DFT results

| Formula | Theory | Theoretical density [g/cm3] | E_hull (compound itself excluded from the hull) [meV/atom] | Atomization energy per atom [eV per atom] | experimental value |
|---|---|---|---|---|---|
| beta-NaFeO2-type lithium indium diselenide | PBE | 4.28 | -71 | 3.17 | density = 4.47 g/cm³ (orthorhombic) |